{"compound": "W₂S₃Se", "system": "freestanding sheet, uniaxial Δa/a_0 = +2%, with a the shortest lattice vector", "method": "GFN1-xTB (tight binding)", "energy relative to the unstrained cell [meV/atom]": 3.932, "uniaxial stress, positive in tension [N/m]": 2.042}